Compound  Space group  Case  Functional  Remark  Result
AsCr4LiO8  I-4m2  -0.5% biaxial strain in the (001) plane  DFT-PBEsol  -  maximum spin magnetic moment on a single atom 2.245 Bohr magnetons; strain energy 0.283 meV/atom; half-trace of the in-plane stress tensor (compression negative) -0.891 GPa
BiSbSe3  -  two-dimensional (2D) nanosheet, +2.25% biaxial strain in its plane  PBE0@PBE  doubtful  VBM depth below vacuum 6.43 eV